We ran HSEsol+SOC on the (001) surface plane of Ti<sub>4</sub>MoC<sub>4</sub> [I4/m] (film thickness 6.5 Å) and found that its theoretical band gap is 0.0 eV.

When a neutral Sb vacancy in Sc<sub>4</sub>GaC<sub>2</sub>Sb [P-6m2] (supercell size: 32 atoms) is calculated with r2SCAN+SOC, the density of states within about 0.4 eV of the Fermi level is 0.346 states/eV per atom.